Computed values

r2SCAN gives Ir₉Mn₃B₄ (space group No. 160) a ρ_calc of 16.18 g/cm³, an E_hull (compound itself excluded from the hull) of 28 meV per atom, a cohesive energy of the solid of 6.47 eV atom⁻¹ and a density of states at the Fermi energy of 0.41 per eV per atom.

r2SCAN gives W₂InYN₆ (space group No. 14) a ρ_calc of 7.49 g/cm³, an E_hull (compound itself excluded from the hull) of 59 meV per atom and a cohesive energy of the solid of 5.83 eV atom⁻¹.

r²SCAN+U predicts that Cd₃Cu₂O₅ (space group No. 14) has a ρ_calc of 7.58 g/cm³, an E_hull (compound itself excluded from the hull) of 17 meV per atom and a density of states at the Fermi energy of 0.02 per eV per atom.

r2SCAN gives IrMgLiH₆ (space group No. 163) a ρ_calc of 3.64 g/cm³, an E_hull (compound itself excluded from the hull) of 100 meV per atom and a cohesive energy of the solid of 3.09 eV atom⁻¹.